Within PBEsol+DMFT, Re on the Mn site in LaMn<sub>2</sub>GeSi (space group I4mm, #107) (1 in 10) is found to have a largest long-lived d-shell local moment in the paramagnetic state of 3.330 Bohr magnetons and a maximum instantaneous local moment of a d shell of 3.535 Bohr magnetons.
Within PBEsol+DMFT, the (110) facet of Pt<sub>3</sub>Ni<sub>2</sub>Au (space group P4/mmm, #123) (3.9 Å film) is found to have a largest long-lived d-shell local moment in the paramagnetic state of 0.596 Bohr magnetons, a maximum instantaneous local moment of a d shell of 1.079 Bohr magnetons and a quasiparticle mass renormalization of 1.774.
Within PBEsol+DMFT, Ni on the Fe site in cubic perovskite SrFeO<sub>3</sub> (space group Pm-3m, #221) (1 in 8) is found to have a largest long-lived d-shell local moment in the paramagnetic state of 3.603 Bohr magnetons and a maximum instantaneous local moment of a d shell of 3.784 Bohr magnetons.
Within PBEsol+DMFT, Co<sub>8</sub>Al (space group I4/mmm, #139) is found to have a largest long-lived d-shell local moment in the paramagnetic state of 0.778 Bohr magnetons, a maximum instantaneous local moment of a d shell of 1.599 Bohr magnetons and a quasiparticle mass renormalization of 2.250.
The (0001) surface of Ba3MnN3 (space group P63/m) (10.9 Å film) was studied in PBEsol+DMFT, where its largest long-lived d-shell local moment in the paramagnetic state equals 1.855 Bohr magnetons and its maximum instantaneous local moment of a d shell equals 2.343 Bohr magnetons.
The (0001) facet of K<sub>4</sub>PdAs<sub>2</sub> (space group R-3m, #166) (9.2 Å film) was studied in PBEsol+DMFT, where its largest long-lived d-shell local moment in the paramagnetic state equals 0.082 Bohr magnetons, its maximum instantaneous local moment of a d shell equals 0.704 Bohr magnetons and its quasiparticle mass renormalization equals 1.031.
HfV (space group Pm-3m, #221) was studied in PBEsol+DMFT, where its largest long-lived d-shell local moment in the paramagnetic state equals 2.373 Bohr magnetons and its maximum instantaneous local moment of a d shell equals 2.800 Bohr magnetons.
Within PBEsol+DMFT, a neutral Rh antisite on the Au site (site 2 of 2) in YRhAu<sub>2</sub> (space group I-4m2, #119) (32-atom cell) is found to have a largest long-lived d-shell local moment in the paramagnetic state of 0.111 Bohr magnetons and a maximum instantaneous local moment of a d shell of 1.181 Bohr magnetons.
Within PBEsol+DMFT, Rh4NiZnIn2 (space group P4/mmm) is found to have a largest long-lived d-shell local moment in the paramagnetic state of 0.776 Bohr magnetons and a maximum instantaneous local moment of a d shell of 1.151 Bohr magnetons.
Within PBEsol+DMFT, the (110) surface of RhCo2Ni2Al5 (space group P4/mmm) (4.0 Å film) is found to have a largest long-lived d-shell local moment in the paramagnetic state of 0.830 Bohr magnetons, a maximum instantaneous local moment of a d shell of 1.521 Bohr magnetons and a quasiparticle mass renormalization of 2.463.
P on the Si site in Sr<sub>3</sub>VSi<sub>2</sub>O<sub>8</sub> (space group P-3m1, #164) (1 in 6) was studied in PBEsol+DMFT, where its largest long-lived d-shell local moment in the paramagnetic state equals 2.911 Bohr magnetons and its maximum instantaneous local moment of a d shell equals 2.987 Bohr magnetons.
V substituting for Al in AgAlO2 (space group P63/mmc) (1 in 8) was studied in PBEsol+DMFT, where its largest long-lived d-shell local moment in the paramagnetic state equals 1.945 Bohr magnetons and its maximum instantaneous local moment of a d shell equals 2.154 Bohr magnetons.
Within PBEsol+DMFT, the (11-20) facet of RuNi<sub>2</sub>Cu (space group R3m, #160) (6.4 Å film) is found to have a largest long-lived d-shell local moment in the paramagnetic state of 0.574 Bohr magnetons, a maximum instantaneous local moment of a d shell of 1.687 Bohr magnetons and a quasiparticle mass renormalization of 2.132.
Within PBEsol+DMFT, Ta on the Ni site in beta-NiMn (1 in 16) is found to have a largest long-lived d-shell local moment in the paramagnetic state of 3.637 Bohr magnetons and a maximum instantaneous local moment of a d shell of 3.770 Bohr magnetons.
FeF<sub>2</sub> (space group Pa-3, #205) was studied in PBEsol+DMFT, where its largest long-lived d-shell local moment in the paramagnetic state equals 3.922 Bohr magnetons and its maximum instantaneous local moment of a d shell equals 3.932 Bohr magnetons.
Within PBEsol+DMFT, a neutral Ag vacancy (6-fold site) in Ti3Ag3S8 (space group R-3m) (28-atom cell) is found to have a largest long-lived d-shell local moment in the paramagnetic state of 0.016 Bohr magnetons and a maximum instantaneous local moment of a d shell of 1.447 Bohr magnetons.
Within PBEsol+DMFT, Ni substituting for S in InS (space group Pnnm) (1 in 16) is found to have a largest long-lived d-shell local moment in the paramagnetic state of 0.000 Bohr magnetons and a maximum instantaneous local moment of a d shell of 0.569 Bohr magnetons.
NbCo2 (space group Fd-3m) was studied in PBEsol+DMFT, where its largest long-lived d-shell local moment in the paramagnetic state equals 0.236 Bohr magnetons and its maximum instantaneous local moment of a d shell equals 1.753 Bohr magnetons.
Within PBEsol+DMFT, YFe<sub>6</sub>Ga<sub>6</sub> (space group Immm, #71) is found to have a largest long-lived d-shell local moment in the paramagnetic state of 1.447 Bohr magnetons and a maximum instantaneous local moment of a d shell of 2.156 Bohr magnetons.
The (101) facet of Cu<sub>2</sub>CoBr<sub>4</sub> (space group I-42m, #121) (9.9 Å film) was studied in PBEsol+DMFT, where its largest long-lived d-shell local moment in the paramagnetic state equals 2.898 Bohr magnetons and its maximum instantaneous local moment of a d shell equals 2.919 Bohr magnetons.
Within PBEsol+DMFT, Al on the Fe site (next to 3 Co, 10 Fe and 1 Ge) in Fe<sub>6</sub>CoGe (space group R-3m, #166) (1 in 24) is found to have a largest long-lived d-shell local moment in the paramagnetic state of 2.249 Bohr magnetons and a maximum instantaneous local moment of a d shell of 2.567 Bohr magnetons.
FePdNi<sub>4</sub> (space group C2/m, #12) was studied in PBEsol+DMFT, where its largest long-lived d-shell local moment in the paramagnetic state equals 2.608 Bohr magnetons and its maximum instantaneous local moment of a d shell equals 2.811 Bohr magnetons.
Within PBEsol+DMFT, a sheet of VSb3Se8 (space group R-3m) (2 layers) is found to have a largest long-lived d-shell local moment in the paramagnetic state of 1.694 Bohr magnetons and a maximum instantaneous local moment of a d shell of 2.338 Bohr magnetons.
A sheet of CrSCl (space group Pmmn) (1 layer) was studied in PBEsol+DMFT, where its largest long-lived d-shell local moment in the paramagnetic state equals 3.123 Bohr magnetons and its maximum instantaneous local moment of a d shell equals 3.321 Bohr magnetons.
The (11-20) surface of In2AuCoSb2 (space group R-3m) (6.7 Å film) was studied in PBEsol+DMFT, where its largest long-lived d-shell local moment in the paramagnetic state equals 0.346 Bohr magnetons, its maximum instantaneous local moment of a d shell equals 1.415 Bohr magnetons and its quasiparticle mass renormalization equals 1.334.
Sn on the In site (site 2 of 2) in ScIn<sub>2</sub>CrO<sub>6</sub> (space group R3, #146) (1 in 8) was studied in PBEsol+DMFT, where its largest long-lived d-shell local moment in the paramagnetic state equals 2.932 Bohr magnetons and its maximum instantaneous local moment of a d shell equals 3.060 Bohr magnetons.
The (110) surface of TiMnIrZn (space group F-43m) (8.5 Å film) was studied in PBEsol+DMFT, where its largest long-lived d-shell local moment in the paramagnetic state equals 3.597 Bohr magnetons and its maximum instantaneous local moment of a d shell equals 3.717 Bohr magnetons.
Within PBEsol+DMFT, Cr on the Sc site in orthorhombic perovskite YScO<sub>3</sub> (1 in 8) is found to have a largest long-lived d-shell local moment in the paramagnetic state of 2.918 Bohr magnetons and a maximum instantaneous local moment of a d shell of 3.057 Bohr magnetons.
Ni<sub>3</sub>Pt<sub>3</sub>Al<sub>2</sub> (space group Fmmm, #69) was studied in PBEsol+DMFT, where its largest long-lived d-shell local moment in the paramagnetic state equals 0.253 Bohr magnetons, its maximum instantaneous local moment of a d shell equals 1.032 Bohr magnetons and its quasiparticle mass renormalization equals 1.734.
The (11-20) facet of CoAg<sub>2</sub>Cu (space group R3m, #160) (5.4 Å film) was studied in PBEsol+DMFT, where its largest long-lived d-shell local moment in the paramagnetic state equals 1.611 Bohr magnetons, its maximum instantaneous local moment of a d shell equals 1.853 Bohr magnetons and its quasiparticle mass renormalization equals 5.262.
Within PBEsol+DMFT, YScRhPt (space group P4mm) is found to have a largest long-lived d-shell local moment in the paramagnetic state of 0.092 Bohr magnetons, a maximum instantaneous local moment of a d shell of 1.191 Bohr magnetons and a quasiparticle mass renormalization of 1.040.
Re on the Co site in Co<sub>2</sub>B (space group I4/mcm, #140) (1 in 16) was studied in PBEsol+DMFT, where its largest long-lived d-shell local moment in the paramagnetic state equals 0.594 Bohr magnetons and its maximum instantaneous local moment of a d shell equals 1.532 Bohr magnetons.